Computed values

formula  space group  functional  S K-edge linear dichroism [Mb]  BSE core-exciton binding energy of the first S K-edge peak [eV]
γ-S  P2/c  BSE on r2SCAN  0.75  2.1
SOF₂  Pmn2₁  BSE on r2SCAN  1.83  7.0
(SF₃)(BF₄)  Cmc2₁  BSE on r2SCAN  2.14  7.7
SiS₂F₁₂  R-3m  BSE on r2SCAN  2.21  7.5
SiSF8  P21/m  BSE on r2SCAN  2.12  7.4